amorphous Na2Si2O5, reaction Na-O + NH3 → Na-NH2 + H-O of one molecule with one Na-O bond, at one 2.24 Å bond picked as typical, with the attacked Na bonded to 5 O, and the leaving O to 1 Si and 3 Na at angles of 86°, 116° and 120° to the bond, with the molecule beside it, before it reacts
functional: r2SCAN+rVV10
remark: a learned potential made the glass; other bonds change too
Bader effective charge of the Na being attacked: 0.87 e
Bader charge q(O) of the leaving atom: -1.60 e
Bader charge q of the N from the incoming molecule: -1.36 e
AIM charge on the hydrogen atom being transferred: 0.45 e